DFT results

## bare (0001) face of ruthenium, (cyclopentadienyl)trimethoxohafnium adsorbed on a full inhibitor layer of (dimethylamino)trimethylsilane (bound by SiMe3(NMe2) → SiC5H14N* + ½ H2; 1.9 per nm²), 1.57 nm² surface unit cell
optB88-vdW//r²SCAN+rVV10 results
remark: not checked against measurements
molecular adsorption energy (negative if bound): -0.72 eV

## bare TiN(100) surface, bis(ethylbenzene)molybdenum adsorbed on a full inhibitor layer of butanethiol (bound by BuSH → C4H9S* + ½ H2; 5.6 per nm²), 1.78 nm² surface unit cell
rev-vdW-DF2//r²SCAN+rVV10 results
remark: not checked against measurements; a structure isn't fully relaxed; its electronic state is in doubt; the reference layer relaxed to a lower form
molecular adsorption energy (negative if bound): -0.55 eV

## amorphous SiO2 with 4.1×10¹⁴ OH/cm², dicarbonyl(cyclopentadienyl)(ethyl)ruthenium adsorbed, 1.45 nm² surface unit cell
r²SCAN+rVV10 results
remark: not checked against measurements; one patch of a glass that a learned potential made; the slab has a lower form
molecular adsorption energy (negative if bound): -1.08 eV

## amorphous Ta2O5 with 4.7×10¹⁴ OH/cm², H2 adsorbed on a full inhibitor layer of trimethoxy(propyl)silane (bound by Si(nPr)(OMe)3 + H* → SiC5H13O2* + CH4O; 1.6 per nm²), 1.27 nm² surface unit cell
r²SCAN+rVV10 results
remark: this method missed its lab check on layers' densities and losses; one patch of a glass that a learned potential made; the slab has a lower form
molecular adsorption energy (negative if bound): -0.06 eV

## bare W(110), 1,2-ethanedithiol adsorbed, 1.13 nm² cell
RPBE//r²SCAN+rVV10 results
remark: not checked against measurements
molecular adsorption energy (negative if bound): -1.38 eV

## bare (110) face of molybdenum, bis(tert-butylimido)bis(dimethylamido)molybdenum adsorbed on a full inhibitor layer of pyridine (bound by pyridine → C5H4N* + ½ H2; 4.6 per nm²), less one molecule per cell,, 1.54 nm² surface unit cell
r²SCAN+rVV10 results
remark: not checked against measurements; its electronic state is in doubt
molecular adsorption energy (negative if bound): -0.86 eV

## β-Si3N4(0001) with 6.0 OH and 6.0 NH per nm², tricarbonyl(1,3-cyclohexadiene)ruthenium adsorbed, 1.50 nm² cell
r²SCAN+rVV10 results
remark: not checked against measurements; the slab has a lower form
molecular adsorption energy (negative if bound): -0.69 eV

## amorphous Si2N2O surface terminated with 1.7 NH2, 3.4 OH and 3.4 NH groups per nm², methylsilane adsorbed, 1.18 nm² surface unit cell
r²SCAN+rVV10 results
remark: not checked against measurements; one patch of a glass that a learned potential made; the slab has a lower form
molecular adsorption energy (negative if bound): -0.40 eV

## hydroxylated m-ZrO2(-111) with 4.5 bridging OH/nm², MoO2Cl2 adsorbed on a full inhibitor layer of butylphosphonic acid (bound by BuPO3H2 + OH* → PC4H10O3* + H2O; 4.5 per nm²), less one molecule per cell,, 1.33 nm² surface unit cell
optB88-vdW//r²SCAN+rVV10 results
remark: not checked against measurements; includes a rearrangement of the surface; the reference layer relaxed to a lower form
molecular adsorption energy (negative if bound): -0.75 eV

## bare (111) face of copper, tricarbonyl(trimethylenemethane)ruthenium adsorbed on a full inhibitor layer of hexanethiol (bound by HexSH → C6H13S* + ½ H2; 6.1 per nm²), less one molecule per cell,, 1.48 nm² surface unit cell
optB88-vdW//r²SCAN+rVV10 results
remark: not checked against measurements
molecular adsorption energy (negative if bound): -0.75 eV

## amorphous HfO2 with 6.7×10¹⁴ OH/cm², HfCl4 adsorbed on a full inhibitor layer of pyrrole (bound by pyrrole + OH* → C4H4N* + H2O; 3.3 per nm²), 1.19 nm² surface unit cell
ωB97M-V//r²SCAN+rVV10 results
remark: not checked against measurements; one patch of a glass that a learned potential made
molecular adsorption energy (negative if bound): -1.03 eV

## amorphous Al2O3 with 7.2×10¹⁴ OH/cm², Mo(CO)6 adsorbed on a full inhibitor layer of butylphosphonic acid (bound by BuPO3H2 + OH* → PC4H10O3* + H2O; 5.4 per nm²), less one molecule per cell,, 1.11 nm² surface unit cell
r²SCAN+rVV10 results
remark: not checked against measurements; one patch of a glass that a learned potential made; the reference layer relaxed to a lower form; the slab has a lower form
molecular adsorption energy (negative if bound): -0.62 eV